Computed values

Nd3Ga5O12 garnet was studied in DFT (r2SCAN), where its nearest neighbours (Ga–O) equals 1.86 Å and its nearest neighbours (Nd–O) equals 2.42 Å.
HfZrFeSi2 [C2/m, #12] was studied in DFT (r2SCAN) (remark: metallic, and in good metals electrons carry most of the heat), where its bulk over shear modulus equals 1.47, its longitudinal sound speed equals 5.98 km/s, its transverse sound speed equals 3.57 km/s, its mean sound speed equals 3.95 km/s, its Debye temperature equals 467 K and its minimum lattice thermal conductivity equals 1.2 W/(m K).
C12H15IO6 [P2_1, #4] was studied in r2SCAN+rVV10, where its nearest neighbours (H–O) equals 0.97 Å, its nearest neighbours (C–H) equals 1.08 Å, its nearest neighbours (C–O) equals 1.37 Å, its nearest neighbours (C–C) equals 1.39 Å and its nearest neighbours (C–I) equals 2.09 Å.
Ag6ZnGa5 [C2/m, #12] was studied in DFT (r2SCAN), where its energy of formation equals 0.04 eV/atom.